compound	symmetry	case	method	remark	electron effective mass [mₑ]
Al1 Ga5 N6	R3, No. 146	-0.8% biaxial strain parallel to (0001)	PBEsol	-	0.20
Bi1 Li5 O1	F-43m, No. 216	-	PBE	doubtful: the gap is so narrow that the bands may be inverted	0.03
MgCd3Zn2S6	P3m1	+2% biaxial strain in the (0001) plane	PBEsol	-	0.14
Hf1 O6 Pb2 Ti1	P4mm, No. 99	-	PBE	doubtful	1.05
zinc metastannate (ZnSnO3)	R3c, No. 161	-1.2% biaxial strain parallel to (0001)	rev-vdW-DF2	-	0.17
Ge1 Mg1 O2	Cmc21, No. 36	uniaxial strain ε = +1.5% along [010]	LDA	-	0.40
indium monosulfide (InS)	-	atomically thin sheet, +1% in-plane biaxial strain	rSCAN	-	0.39
Mg1 Se4 Si1 Zn1	C2/m, No. 12	-	PBE	doubtful: the gap is so narrow that the bands may be inverted	0.68
Cl1 Ge1 P1 Sn1	-	atomically thin sheet, +0.75% in-plane biaxial strain	PBE	doubtful: the k-points may have missed a band edge, or a crossing of bands	0.51
Sn3ZnO4	Fmm2	-	r²SCAN+D3(BJ)-ATM	-	0.33
Al3 B1 In2 N6	Cm, No. 8	-	PBEsol	-	0.25
Ge2 S1 Se1	Pmn21, No. 31	-	TASK	-	0.29
delafossite AgTaN2	R-3m, No. 166	under biaxial strain of +2% in the (0001) plane, other dimensions fixed	r2SCAN	-	0.40
GeSi7	P-4m2	-3% biaxial strain in the (001) plane	PBE	doubtful: the gap is so narrow that the bands may be inverted	0.39
KLaTi2O6	P4/mmm	+2% biaxial strain in the (001) plane	LDA	doubtful	0.59
SrBiS2F	-	sheet	LDA	-	0.09